{"compound": "FeZrPb2O6", "space_group": "Fm-3m, cubic", "method": "revPBE", "net spin moment [Bohr magnetons per atom]": 0.20}
{"compound": "Nb6AsP5", "space_group": "Cm, monoclinic", "system": "under uniaxial strain of +2% in the [001] direction, other dimensions fixed", "method": "DFT-PBE", "mean NN distance [angstrom]": 2.559, "distance from arsenic to the closest atom in its first coordination shell [angstrom]": 2.615, "longest As–X distance (X = first-shell neighbor) [angstrom]": 2.636}